DFT results

According to optB88-vdW//rev-vdW-DF2, the reaction C2H4* → CH2CH* + H* on Al/Ni-terminated NiAl(110) (remark: not checked against measurements) has a reaction energy E_rxn, non-interacting separate adsorbates of 0.27 eV.

According to rev-vdW-DF2//r2SCAN+rVV10, the reaction EtOH → C2H5O* + H* (by C-H scission; EtOH = ethanol) on clean Co(0001) surface (slab cell with a surface area of 0.84 nm²) (remark: not checked against measurements) has a ΔEr for forming the adsorbed products from the non-interacting reactants of -0.47 eV.

According to rev-vdW-DF2//r2SCAN+rVV10, the etch step *Ir + *O → IrO(g) (the Ir is an adatom, and takes O from the terrace) on Ir(111) with 1.0 O/nm² on the terrace (A = 1.02 nm² per surface cell) (remark: not checked against measurements; its electronic state is in doubt) has a reaction energy with the products still adsorbed of -0.07 eV and an energy change to the adsorbed product in its lowest-energy binding mode found of -1.21 eV.

According to RPBE//rev-vdW-DF2, Ti(NH2)Cl3* dissociation into TiCl3* and NH2* on the N/Ti-terminated TiN(100) surface (remark: this method puts whole depositions too far uphill) has a reaction energy E_rxn, non-interacting separate adsorbates of 1.40 eV.

According to r2SCAN+rVV10//rev-vdW-DF2, the reaction Sc(acac)* → Sc(CH3C(O)CHC(CH2)O)* + H* on Sc/Si-terminated ScSi(010) (axes c < a < b) (acac: acetylacetonate) (remark: this method puts whole depositions too far uphill; the program warned about an electronic state) has a reaction energy E_rxn, non-interacting separate adsorbates of 0.30 eV.

At the r2SCAN+rVV10//rev-vdW-DF2 level, the reaction Cu(dmap)2* → Cu(dmap)* + dmap* on Cu(111) (dmap: 1-dimethylamino-2-propoxide) (remark: this method puts whole depositions too far uphill) shows a reaction energy E_rxn, non-interacting separate adsorbates of -0.74 eV.

At the rev-vdW-DF2//r2SCAN+rVV10 level, the reaction Hthd → thd* + H* (by O-H scission; Hthd = 2,2,6,6-tetramethyl-3,5-heptanedione (enol)) on clean Ru(0001) surface (slab cell with a surface area of 1.57 nm²) (remark: not checked against measurements) shows a reaction energy to the adsorbed products relative to the separated reactants (annealed surface) of -2.44 eV.

According to rev-vdW-DF2, the reaction Hf(NH2)Br* → Hf(NH2)* + Br* on Hf/N-terminated HfN(100) (remark: this method puts whole depositions too far uphill; the program warned about an electronic state) has a reaction energy E_rxn, non-interacting separate adsorbates of 0.99 eV.

According to r2SCAN+rVV10//rev-vdW-DF2, the reaction Ti(CH2)(CH3)Cp2* → Ti(CH3)Cp2* + CH2* on Si-terminated C54-TiSi2(111) (remark: this method puts whole depositions too far uphill) has a reaction energy E_rxn, non-interacting separate adsorbates of 0.11 eV.

According to HSE06-D3(BJ)//r2SCAN+rVV10, the reaction O-H* + O-ZnEt* → (O)2Zn* + C2H6 (later ligand exchange; following O-H* + ZnEt2 → O-ZnEt* + C2H6; the grafted Zn is bonded to one O and one OH of the surface) on hydroxylated wurtzite ZnO(0001) (5.6 bridging OH nm⁻²) (lateral cell area of 1.08 nm²) (remark: not checked against measurements; may be largely strain; the polar slab has an unscreened field) has a ΔE_rxn (separated products) of 1.08 eV, a ΔEr to the adsorbed product state, prior to desorption of 0.83 eV and a ΔE_des of the gaseous product of 0.25 eV.

At the optB88-vdW//rev-vdW-DF2 level, the reaction Mo((CH3)3CN)2N* → Mo((CH3)3CN)N* + (CH3)3CN* on Mo/N-terminated β-Mo2N(001) (remark: this method puts whole depositions too far uphill; the program warned about an electronic state) shows a reaction energy E_rxn, non-interacting separate adsorbates of 0.20 eV.

At the optB88-vdW//rev-vdW-DF2 level, CH2C(C)NCHC* + O* → CHC(C)NCHC* + OH* on Ni(111) (remark: not checked against measurements) shows a reaction energy E_rxn, non-interacting separate adsorbates of 0.31 eV.

According to r2SCAN+rVV10, the etch step (*Si)2(*SiCl)GeCl → the surface without it + GeCl2(g) (GeCl2 leaving, with its neighbour's Cl; Ge in place of the reacting Si atom) on Si(100)(2×1)-Cl, one Cl atop each dimer atom (A = 1.18 nm² per surface cell) (remark: not checked against measurements) has a reaction energy to the separated products, at the best site found of 5.09 eV.

According to rev-vdW-DF2, the dissociation of adsorbed C2H5 into adsorbed CH3CH and H on Rh(111) (remark: not checked against measurements) has a reaction energy E_rxn, non-interacting separate adsorbates of -0.36 eV.

According to r2SCAN+rVV10, the reaction O-H* + Hf(NMe2)4 → O-Hf(NMe2)3* + HNMe2 (Hf(NMe2)4 = tetrakis(dimethylamido)hafnium) at a full inhibitor layer of 2,2,6,6-tetramethyl-3,5-heptanedione (enol) (bound by Hthd + OH* → C11H19O2* + H2O; 1.4 per nm²), less one molecule per cell, on amorphous SiO2 surface bearing 4.1 OH groups per nm² (slab cell with a surface area of 1.45 nm²) (remark: not checked against measurements; one patch of a glass that a learned potential made; other bonds change too; the slab has a lower form) has a ΔEr for forming the adsorbed products from the non-interacting reactants of -3.58 eV and a ΔE, separated reactants → separated products of -1.64 eV.

According to r2SCAN+rVV10//rev-vdW-DF2, the reaction BC* → B* + C* on Al/Sc-terminated Al3Sc(111) (remark: not checked against measurements; the surface itself rearranges; an adsorbed atom has sunk below the surface) has a reaction energy E_rxn, non-interacting separate adsorbates of 0.48 eV.